First-principles data

r²SCAN gives La3Zn2Si4 in #12 an Im ε_inter at ħω = 0.5 eV of 28, an Im ε_inter at ħω = 0.75 eV of 25, an Im ε_inter at ħω = 1 eV of 27, an Im ε_inter at ħω = 1.25 eV of 26, an Im ε_inter at ħω = 1.5 eV of 25 and an Im ε_inter at ħω = 2 eV of 15.
r²SCAN gives Sc4P3Se in #65 an EFG tensor eigenvalue Vzz for Se of -0.92 ×10²¹ V/m² and a ηQ(Se) of 0.45.
r²SCAN+rVV10 predicts that InSn2Sb3 in #139 has a bulk resistivity times mean free path along the axis where the product is largest of 12.0 ×10⁻¹⁶ Ω m².
r²SCAN predicts that Y4Au3Sn in #25 has an enthalpy of formation of -0.91 eV per atom.